Calculated properties

r²SCAN run on orthorhombic Pb3Hg3Zn2Se8 in Cmm2, #35 finished: wavenumber of the lowest-lying optical phonon at the Brillouin zone centre (negative if imaginary) = -30.83 cm^-1
HSE run on MoSSe, two-dimensional (2D) nanosheet finished: theoretical energy gap = 1.98 eV
optB88-vdW run on AgInCr2O8 in I-4, -0.8% biaxial strain in the (001) plane (remark: doubtful) finished: theoretical minimum direct energy gap = 0.493 eV
PBE+D3(BJ) run on InGa3Se3S in P3m1, at 3 GPa finished: electron band mass = 0.11 m₀
PET-MAD-S 1.6 (machine-learned potential) run on pyrite-type magnesium peroxide, -0.5% (110) biaxial strain finished: volume per atom = 9.4 Å^3/atom
GGA-PBEsol run on rhombohedral LaLuAl2O6 in R32, #155, +2.4% (0001) biaxial strain finished: mean in-plane stress σ_∥ (positive = tensile) = 10.66 GPa
GGA-PBE run on EuPd2As2 in P4/mmm finished: crystallographic density D_x = 8.589 g/cm^3, mean NN distance = 2.717 Å, unit-cell edge length a = 4.247 Å, cell parameter along the c axis = 5.517 Å, average nearest-neighbor distance at the 16-coordinate Eu site = 3.376 Å
PW91 run on cubic Mg3Pt3As4 in P-43m, #215 finished: D(E) averaged from about 0.2 eV below to about 0.2 eV above E_F = 0.524 states/eV per atom
r²SCAN run on trigonal YLiOSe in P3m1, #156, keeping the YLiOTe lattice finished: theoretical minimum direct energy gap = 1.519 eV
GGA-PBE run on SnGe in Cm, +1% biaxial strain in the (001) plane finished: volume per atom = 24.3 Å^3/atom
GGA-PBEsol run on Mg6S5Se in P3m1, +1% biaxial strain in the (10-10) plane finished: electron band mass = 0.24 m₀
GGA-PBE run on monoclinic Ti3AlN4 in C2/m, #12, keeping the Sc3AlN4 lattice finished: D(E) averaged from about 0.2 eV below to about 0.2 eV above E_F = 0.487 states/eV per atom